DFT results

With PBEsol, we obtain for HgCu2SiSeTe3 [Cm] (-3.6% uniaxial strain along [100]) (remark: without LO-TO splitting) a highest zone-center phonon frequency of 372 cm-1.
Calculations on Zn2Ni3Y [Cmmm] with PET-OMat-S (machine-learned potential) (remark: without LO-TO splitting) yield a highest zone-center phonon frequency of 300 cm-1.
Calculations on GaZnNi [Amm2] with PBEsol (remark: without LO-TO splitting) yield a highest zone-center phonon frequency of 302 cm-1.
With optB88-vdW, we obtain for 1T-SiTe2 [P-3m1] (remark: without LO-TO splitting) a highest zone-center phonon frequency of 291 cm-1.
With PET-OMAD-S (machine-learned potential), we obtain for AgCuAl2O4 [P-6m2] (remark: without LO-TO splitting) a highest zone-center phonon frequency of 802 cm-1.
With PBEsol, we obtain for Al2Ir3Zr2 [R-3m] (on the lattice of Zr2Ir3In2) (remark: without LO-TO splitting) a highest zone-center phonon frequency of 256 cm-1.
With r²SCAN, we obtain for MnHf2 [I4/mmm] (on the lattice of Ta2Mn) (remark: without LO-TO splitting) a highest zone-center phonon frequency of 243 cm-1.
Calculations on SnHfSi2CGe3 [Cm] with MACE-MPA-0 (machine-learned potential) (remark: without LO-TO splitting) yield a highest zone-center phonon frequency of 564 cm-1.
With PBEsol, we obtain for TaW2Mo [C2/m] (remark: without LO-TO splitting) a highest zone-center phonon frequency of 248 cm-1.
Calculations on CoSrO6I [P312] (on the lattice of SrRhO6I) with r²SCAN (remark: without LO-TO splitting) yield a highest zone-center phonon frequency of 674 cm-1.
With r²SCAN, we obtain for GaZnCa2 [Fm-3m] (on the lattice of Ca2AuGa) (remark: without LO-TO splitting) a highest zone-center phonon frequency of 201 cm-1.
Calculations on InAgIrZr [F-43m] (on the lattice of ZrIrCuIn) with r²SCAN (remark: without LO-TO splitting) yield a highest zone-center phonon frequency of 202 cm-1.
Calculations on CoRuScP2 [I-4m2] with PET-OMat-S (machine-learned potential) (remark: without LO-TO splitting) yield a highest zone-center phonon frequency of 512 cm-1.
With PET-MAD-S 1.6 (machine-learned potential), we obtain for BiNaTe2 [R-3m] (remark: without LO-TO splitting) a highest zone-center phonon frequency of 136 cm-1.
Calculations on TiHf2Al [P4/mmm] (on the lattice of HgHf2Ti) with MACE-MPA-0 (machine-learned potential) (remark: without LO-TO splitting) yield a highest zone-center phonon frequency of 211 cm-1.
With r²SCAN, we obtain for cesium niobate [R3m] (remark: without LO-TO splitting) a highest zone-center phonon frequency of 682 cm-1.
Calculations on ordered AlSI0.5Br0.5 [Cm] (+1.2% shear strain between [010] and [100]) with rev-vdW-DF2 (remark: without LO-TO splitting) yield a highest zone-center phonon frequency of 474 cm-1.
Calculations on ordered InI0.5Cl0.5Br2 [P1] with r2SCAN+D3(BJ) (remark: without LO-TO splitting) yield a highest zone-center phonon frequency of 243 cm-1.
With SevenNet-l3i5 (machine-learned potential), we obtain for MnInCaF6 [P312] (remark: doubtful: it relaxed to a cell whose proportions differ from the given one's by over 8%; without LO-TO splitting) a highest zone-center phonon frequency of 364 cm-1.
Calculations on In3TlH4Se4 [P1] (on the lattice of TlIn3H4S4) with MACE-MPA-0+D3(BJ) (machine-learned potential) (remark: without LO-TO splitting) yield a highest zone-center phonon frequency of 4249 cm-1.
Calculations on ordered In0.5Ga0.5P0.25Sb0.75 [Cm] (at 6 GPa) with PBEsol (remark: without LO-TO splitting) yield a highest zone-center phonon frequency of 374 cm-1.
Calculations on In2TiF6 [C2/m] (+3% shear strain between [001] and [010]) with PBEsol (remark: without LO-TO splitting) yield a highest zone-center phonon frequency of 574 cm-1.
Calculations on BiInSe [P21/m] with HSE06+D3(BJ) (remark: without LO-TO splitting) yield a highest zone-center phonon frequency of 219 cm-1.
With optB88-vdW, we obtain for Hg2SrAs2 [R-3m] (remark: without LO-TO splitting) a highest zone-center phonon frequency of 149 cm-1.